DFT results

Compound; System; Theory; Remark; ⁷¹Ga quadrupole coupling constant (C_Q) [MHz]
InGaZnO4 (amorphous); "Ga atom (bonded to 4 O and 1 H; to 4 O without the defect; 2.10 Å from the defect) at an O vacancy holding one H (charge -1; as H on metal; the missing O was bonded to 2 In and 1 Ga; nearest metals Ga at 2.1 Å, Ga at 2.3 Å, In at 2.6 Å, In at 2.8 Å and In at 3.5 Å)"; HSE06 on r2SCAN geometries; "such values missed their lab check; a learned potential made the glass; it may ionize in a larger cell; metals trap two of the electrons, and in HSE06 such forms are almost never as stable as charge +1"; 36.1